Q: What does transition-state theory on optB88-vdW//r²SCAN+rVV10 give for the reaction [C2H3O2]* + Mo(NMe2)4 → NMe2* + [C2H3O2]Mo(NMe2)3 (Mo(NMe2)4 = tetrakis(dimethylamido)molybdenum) at a full inhibitor layer of acetic acid (bound by AcOH + OH* → C2H3O2* + H2O; 3.4 per nm²), less one molecule per cell, on a-SiO2 with a surface OH coverage of 4.1 per nm² (1.45 nm² surface unit cell, gas-phase pressure of 10 Pa) (remark: not checked against measurements; from a constrained structure, not a true saddle; one patch of a glass that a learned potential made; the slab has a lower form; with estimated vibrations)?
A: The log10 of net reaction events per site per second at 150 °C, disregarding competing reactions is -3.6, the log10 of net reaction events per site per second at 250 °C, disregarding competing reactions is -3.9 and the log10 of net reaction events per site per second at 350 °C, disregarding competing reactions is -4.0.